Computed values

RPBE//rev-vdW-DF2 predicts that CH<sub>3</sub>CCHC(CH)O* + O* → CH<sub>3</sub>CCHC(C)O* + OH* on Mo(321) has an E<sub>a</sub> relative to separately adsorbed reactants of 1.18 eV.
scalar-relativistic ωB97M-V gives a single gas-phase pair of neutral Li and Bi atoms (lowest state found, E(AB) − E(A) − E(B)) (remark: not checked against measurements) an interaction potential at an internuclear distance of 0.4 Å of 813.1 eV, an interaction potential at an internuclear distance of 0.45 Å of 591.6 eV, an interaction potential at an internuclear distance of 0.5 Å of 441.8 eV and an interaction potential at an internuclear distance of 0.6 Å of 262.6 eV.
HSE06 on r2SCAN geometries predicts that an In atom (bonded to 5 O; to 6 O without the defect; 2.43 Å from the defect) at an O vacancy holding two H (charge +2; as one H on metal and a hydroxyl; the missing O was bonded to 4 In; nearest metals In at 2.0 Å, In at 2.3 Å, In at 2.4 Å, In at 2.7 Å and In at 3.6 Å) in amorphous In-Ga-Zn oxide (In:Ga:Zn = 2:1:1) (remark: such values missed their lab check, which had only other elements; a learned potential made the glass) has a nuclear quadrupole interaction constant C_Q(¹¹⁵In) of 371 MHz.
r2SCAN+rVV10 gives one Ar atom in amorphous SiBCN with 8% H (modelled as Si28B24N54C8H10) (at one cell's lowest site, centred 3.04 Å from the nearest atom of the undisturbed glass, closest contact Ar to H 3.03 Å, at rest) (remark: the glass is a bond-switching model) a harmonic wavenumber ν̃ of the highest-frequency guest mode in a rigid glass matrix of 80 cm-1 and a guest harm. vib. freq. (2nd highest, glass fixed) of 30 cm-1.
scalar-relativistic r2SCAN gives a single gas-phase pair of neutral Fe and Sr atoms (lowest state found, E(AB) − E(A) − E(B)) (remark: not checked against measurements) an interaction potential at an internuclear distance of 0.25 Å of 10125.6 eV, an interaction potential at an internuclear distance of 0.3 Å of 6715.2 eV, an interaction potential at an internuclear distance of 0.35 Å of 4452.2 eV, an interaction potential at an internuclear distance of 0.4 Å of 3068.9 eV, an interaction potential at an internuclear distance of 0.45 Å of 2202.0 eV and an interaction potential at an internuclear distance of 0.5 Å of 1614.2 eV.
transition-state theory on r2SCAN+rVV10 predicts that the reaction WCl5 → WCl4* + Cl* at a full inhibitor layer of bis(dimethylamino)dimethylsilane (bound by SiMe2(NMe2)2 → SiC4H12N* + C2H6N*; 1.1 per nm²), less one molecule per cell, on clean (100) surface of TiN (1.78 nm² periodic slab, gas held at 10 Pa) (remark: not checked against measurements; its electronic state is in doubt; with estimated vibrations) has an E<sub>a</sub>(from adsorbed state, 400 °C) in the Arrhenius rate law of 0.99 eV, a log₁₀ of the Arrhenius prefactor for the surface reaction starting from the adsorbed state, in s⁻¹, at 400 °C of 13.2, a common logarithm of the forward reaction rate coefficient (per second, from the adsorbed state) at 400 °C of 5.8, a log10(k<sub>rev</sub>/s⁻¹) at 400 °C of 5.3 and a log10 of the forward turnover frequency in s⁻¹ at 400 °C, neglecting the reverse reaction of 4.0.
hybrid DFT (HSE06) predicts that the In–vacancy pair in Si (silicon) (charge state -1, total spin 1, approximate point group D3d) (remark: such values missed their lab check; not corrected for spin contamination) has a spin-spin dipolar zero-field splitting parameter D of 273 MHz and a magnitude of the spin-spin contribution to the fine-structure parameter E of 0.00 MHz.
DD-PBE0 on r2SCAN geometries predicts that an extra In atom in organosilicate glass (SiCOH) with one methyl group to each Si (charge +1, Fermi level at mid-gap, mean over cells' lowest sites) (remark: not checked against measurements; the glass is a bond-switching model) has a solution energy relative to a free In atom of -1.40 eV.
DFT (r2SCAN) predicts that A15 Mo<sub>3</sub>Sn [Pm-3n, cubic] (remark: not checked against measurements) has a total Fermi surface area, summed over both spins of 31.1 Å⁻², a mean Fermi velocity v<sub>F</sub> of 5.83 ×10⁵ m/s and a N(E<sub>F</sub>) of 0.559 states/(eV atom).
B2GP-PLYP-D3(BJ)//ωB97X-D3(BJ) predicts that gaseous NbBr2 (name: niobium dibromide) (remark: not checked against measurements) has an ionisation energy (vertical) of 8.18 eV, a first adiabatic ionization energy of 7.83 eV and an electron affinity (vertical) of 1.34 eV.
r2SCAN on HSE06 geometries predicts that a Hf-site vacancy in ordered Hf<sub>0.5</sub>Zr<sub>0.5</sub>O<sub>2</sub> [Pc, monoclinic] (polar orthorhombic phase, Hf and Zr in alternate (001) planes, charge -3, spin 1/2, about C1 symmetry, nucleus: Hf with 7 O at 2.04 to 2.26 Å, 3.21 Å from the atom with the most spin) (remark: this charge is never the stable one) has a local spin population from Voronoi analysis of -0.003 electrons.
hybrid DFT (HSE06) gives Zr3In [Pm-3m] (r2SCAN structure) a ballistic conductance per unit area across the (001) plane of 0.505 ×10¹⁵ S/m², a ballistic conductance per unit area across the (110) plane of 0.507 ×10¹⁵ S/m² and a ballistic conductance per unit area across the (111) plane of 0.491 ×10¹⁵ S/m².
PBEsol on rescaled r2SCAN geometries (VASP) predicts that Cd on Al's site at the intrinsic stacking fault on (111) in AlSb [F-43m] (charge -1) (remark: not checked against measurements; uncertain by about 0.005 eV from the potential step across the fault) has a dopant segregation energy at the site closest to the fault plane, taken from the side of the polar fault with the lower dopant energy, negative values meaning segregation is favored of -0.007 eV.
LAK on r2SCAN geometries predicts that a Zn atom (bonded to 4 O; 3.66 Å from the defect) at an O vacancy holding one H (charge +1; as H on metal; the missing O was bonded to 3 In and 1 Ga; nearest metals In at 2.2 Å, Ga at 2.3 Å, In at 2.3 Å, In at 2.7 Å and Ga at 3.6 Å) in InGaZnO<sub>4</sub> in the amorphous phase (remark: such values missed their lab check; a learned potential made the glass) has a ⁶⁷Zn quadrupolar coupling constant C_Q of 18.0 MHz.
RPBE-D3//r2SCAN+rVV10 predicts that 3-hexyne adsorbed on amorphous SiO2 with 2.1 OSiMe3 and 2.1 OH per nm² (coverage 0.69 per nm², reacted: C7H13 (with CH3 from the surface, on Si)) (remark: not checked against measurements; one small patch, and a learned potential made the glass; the surface is metastable, as it has a lower form; other products may be lower) has a ΔE<sub>ads</sub>, reactive, from the gas phase (exothermic < 0) of -1.47 eV.
rev-vdW-DF2 gives a bilayer of WSSe (S-W-Se from the bottom) on MoSSe (S-Mo-Se from the bottom) midway between AbA BcB and AbA CaC stacking (sites lettered from the bottom, anions in capitals, strained to a common lattice) (remark: not checked against measurements; sensitive to the choice of valence shells) a relative energy with respect to AbA BcB stacking of 19.29 meV per unit cell and an interlayer distance between facing atomic planes of 3.224 Å.